DFT results

* Ti2NbSi6 (space group #21), Bi-for-Si substitution (14-fold site), on 1 of 24 sublattice sites: HSE06 ΔE_sub 2.2 eV
* BaSrO4 (space group #47): HSE06 average volume per atom 17 A^3/atom
* LaAuSi (space group #187), K-for-La substitution, on 1 of 8 sublattice sites: r2SCAN ΔE_sub 2.6 eV
* Pd2NiZn (space group P4/mmm), neutral Zn-on-Pd antisite, 32-atom cell: HSE06 near-Fermi-level density of states (DOS, window half-width ≈ 0.4 eV) 0.440 states/eV per atom
* In2Ga2As3Sb (space group Pmm2), Ge substituting for Ga (next to 4 As), 1 in 8: HSE06 computed gap between the highest occupied and lowest unoccupied levels 0.000 eV
* MgRuO4, (001) film, about 10 Å thick (on the ordered crystal's own axes): HSE06 (remark: doubtful) computed E_g 0.5 eV
* SnSe2, two-dimensional crystal: rSCAN ionization potential 6.4 eV
* MgGa2HfO6 (space group #146), neutral Cu at an interstitial site, 40-site supercell, all Δμ = 0 relative to the elemental phases: PBEsol energy of formation 4.9 eV
* Sb2STe2 (space group #10): rev-vdW-DF2 E_form -0.2 eV per atom
* Fe3Al (space group P4/mmm), Ni substituting for Fe (next to 2 Al and 12 Fe), 1 in 24: r2SCAN ΔE_sub 0.2 eV
* TiNiGeSi (space group Pmn21), (100) surface, 3.8 Å film: LDA (remark: doubtful: it includes the strain energy of another functional's geometry) surface formation energy 1.6 J m⁻²
* ZrTaNb2 (space group #123), W-for-Nb substitution, with 25% tungsten: TPSS near-Fermi-level density of states (DOS, window half-width ≈ 0.4 eV) 1.412 states/eV per atom